DFT results

According to r²SCAN+U, CoNa4O3 (space group Cc) has an electron density of states mass of 0.58 m_e, an effective density of conduction states at 300 K of 1.1e+19 per cm³, a distance to the next conduction band of its spin of 1.07 eV, a hole density of states mass of 30 m_e, an effective density of valence states at 300 K of 4.1e+21 per cm³ and a distance to the next valence band of its spin of 0.00 eV.
At the DFT-r2SCAN level, BaSnF6 (space group Cmme) shows an electron density of states mass of 0.70 m_e, an effective density of conduction states at 300 K of 1.5e+19 per cm³, a distance to the next conduction band of 1.52 eV, a hole mass of 9.8 m_e, a hole density of states mass of 12 m_e and an effective density of valence states at 300 K of 9.9e+20 per cm³.
According to r²SCAN+U+rVV10, (NH4)2Ni(H2P2O7)2·2H2O (space group P-1) has an electron density of states mass of 11 m_e, an effective density of conduction states at 300 K of 9.5e+20 per cm³, a distance to the next conduction band of its spin of 0.12 eV, a distance to the conduction bottom of the other spin of 0.57 eV, a hole mass of 22 m_e and a hole density of states mass of 9.6 m_e.
According to DFT-r2SCAN, Np$_{3}$Tl$_{2}$RbO$_{12}$ (space group R$\bar{3}$m, No. 166) has an electron density of states mass of 24 m_e, an effective density of conduction states at 300 K of 3e+21 per cm³, a distance to the next conduction band of 0.01 eV, a hole mass of 1.7 m_e, a hole density of states mass of 1.7 m_e and an effective density of valence states at 300 K of 5.4e+19 per cm³.
At the DFT-r2SCAN level, PaRb$_{2}$F$_{7}$ (space group C2/c, No. 15) shows an electron density of states mass of 33 m_e, an effective density of conduction states at 300 K of 4.7e+21 per cm³, a distance to the next conduction band of 0.00 eV, a hole mass of 22 m_e, a hole density of states mass of 22 m_e and an effective density of valence states at 300 K of 2.6e+21 per cm³.
At the r²SCAN+rVV10 level, C$_{10}$H$_{8}$N$_{2}$O$_{2}$ (space group Pc, No. 7) shows an electron density of states mass of 7.1 m_e, an effective density of conduction states at 300 K of 4.8e+20 per cm³, a distance to the next conduction band of 0.00 eV, a hole mass of 5.7 m_e, a hole density of states mass of 9.1 m_e and an effective density of valence states at 300 K of 6.9e+20 per cm³.
At the r²SCAN+rVV10 level, C17H9ClO3 (space group P-1) shows an electron density of states mass of 6.7 m_e, an effective density of conduction states at 300 K of 4.4e+20 per cm³, a distance to the next conduction band of 0.05 eV, a hole mass of 8.6 m_e, a hole density of states mass of 12 m_e and an effective density of valence states at 300 K of 1e+21 per cm³.
According to r²SCAN+rVV10, Br6Na3Pu (space group R3) has an electron density of states mass of 20 m_e, an effective density of conduction states at 300 K of 2.3e+21 per cm³, a distance to the next conduction band of its spin of 0.00 eV, a distance to the conduction bottom of the other spin of 1.68 eV, a hole density of states mass of 23 m_e and an effective density of valence states at 300 K of 2.7e+21 per cm³.